First-principles data

r²SCAN gives Sn3Zn2Hg3Rh8 (Pm-3m) a cell volume per atom of 16 Å3/atom.